DFT results

According to DD-PBE0 on HSE06 geometries, a Br_O center in monoclinic hafnium(IV) oxide (charge +2, spin 1/2, on the O site with 3 Hf at a mean 2.08 Å, about C1 symmetry, nucleus: Hf with 7 O at 2.04 to 2.30 Å, 2.12 Å from the atom with the most spin) (remark: this charge is never the stable one) has a spin density integrated over the atom's Voronoi cell of -0.008 electrons.